| Crystal | System | Method | Remark | Result |
|---|---|---|---|---|
| Mo2N(001) slab (β phase, Mo/N termination) with CHC adsorbed | - | rev-vdW-DF2 | this method missed its lab check | ΔE_f [CH4(g)/H2(g) reference] 2.06 eV |
| an interstitial O2 molecule in amorphous InGaZnO4 (cooled at 3 K/ps) | at a site beside a void where it rests at charge 0 as a triplet O2 molecule, with O bonded to Zn at 2.25 Å, and O bonded to In at 2.52 Å, Fermi level at the conduction band minimum, against O2 gas | DD-PBE0 | a learned potential made the glass; not checked against measurements, and a related check on crystals missed; without dispersion; one site in one model | E^f (q = 0) 1.34 eV; E^f (q = -1) -0.05 eV; E^f (q = -2) -0.91 eV |
| CH2CH adsorbed on CH3C-precovered Rh(111) with 6.0 CH3C per nm² | 1.01 nm² cell | RPBE//rev-vdW-DF2 | the same calculation in rev-vdW-DF2 missed its lab check on clean surfaces | ΔE_f [CH4(g)/H2(g) reference] 3.03 eV; shift in adsorption energy vs. the clean surface (positive if weaker) 0.62 eV |
| CCHC(C)O on Ru(10-15) | - | rev-vdW-DF2 | this method missed its lab check | E_form (ref. CH4(g), H2O(g), H2(g)) 3.80 eV |
| vacant O site in amorphous In–Zn oxide (In:Zn = 5:1) | mean over sites, Fermi level at the conduction band minimum, against ½O2 | r2SCAN | a learned potential made the glass; not checked against measurements; some of its traps are shallow in r2SCAN, and may ionise in a larger cell | E^f (q = 0) 3.35 eV |
| CC(C)O on Mo(110) | - | RPBE//rev-vdW-DF2 | the same calculation in rev-vdW-DF2 missed its lab check; some starts fell apart, so it may be short-lived | E_form (ref. CH4(g), H2O(g), H2(g)) 4.80 eV |
| interstitial H near the interface of amorphous HfO2 on monolayer WS2 | 0.4 Å into the monolayer WS2 from interface 2, bonded to 1 O at charge +1, bonded to 1 Hf at charge -1, Fermi level at the VBM of monolayer WS2, against H2 molecules | r²SCAN+rVV10 | one site in one model; not checked against measurements | defect formation energy E_f for q = +1 -1.91 eV; defect formation energy E_f for q = 0 1.82 eV; defect formation energy E_f for q = -1 2.44 eV |
| CHCCHC on Ir(211) | - | RPBE//rev-vdW-DF2 | the same calculation in rev-vdW-DF2 missed its lab check | ΔE_f [CH4(g)/H2(g) reference] 5.44 eV |
| SiHCH3* on Si-terminated Mo3Si(110) | - | RPBE//rev-vdW-DF2 | the same calculation in rev-vdW-DF2 missed its lab check; some starts fell apart, so it may be short-lived | E_form (ref. CH4(g), SiH4(g), H2(g)) -0.32 eV |
| WH2Cp adsorbed on W(110) | - | RPBE//rev-vdW-DF2 | the same calculation in rev-vdW-DF2 missed its lab check | formation energy E_f with respect to solid tungsten and gaseous CH4 and H2 4.73 eV |
| atomic O adsorbed on Si-terminated tetragonal MoSi2(112) precovered with 7.3 O per nm² | 1.24 nm² cell | r²SCAN+rVV10//rev-vdW-DF2 | the same calculation in rev-vdW-DF2 missed its lab check on clean surfaces; the surface itself rearranges; the layer rearranges into a lower form than its reference; the layer has a lower arrangement that the search missed; may include a further rebuilding of the surface | ΔE_f [H2O(g)/H2(g) reference] -2.46 eV; shift in adsorption energy vs. the clean surface (positive if weaker) -1.56 eV |